Computed values

Crystal  Symmetry  System  Method  Remark  Substitution energy E_sub [eV]
intermetallic Ag5Al3  No. 115  Ga_Al defect (next to 8 Ag and 4 Al), 1-in-12 replacement  PET-OMAD-S (machine-learned potential)  -  0.15
delta′-Ti2N  -  Ge_Ti defect, 1-in-20 replacement  r²SCAN+D3(BJ)  -  3.82
Hf2ZrS2Se4  No. 156  Mo_Zr defect, 1-in-4 replacement  rev-vdW-DF2  doubtful  3.59
copper silicide Cu3Si  No. 12  In_Si defect, 1-in-8 replacement  DFT-PBEsol  -  0.59
intermetallic TaW3Mo4  No. 47  Re_W defect (site 2 of 2), 1-in-12 replacement  DFT-PBEsol  -  0.13
CaCuBN  P4/nmm  Cd substituting for Ca, 1 in 8  SevenNet-0 (machine-learned potential)  -  3.36
9R-BaRuO3  R-3m  Pb substituting for Ru (site 2 of 2), 1 in 6  PET-OMAD-S (machine-learned potential)  -  1.42
Ga4Al2P3Sb3  Cm  Ge substituting for Al (next to 2 P and 2 Sb), 1 in 6  DFT-HSE06  doubtful: it includes the strain energy of another functional's geometry  1.80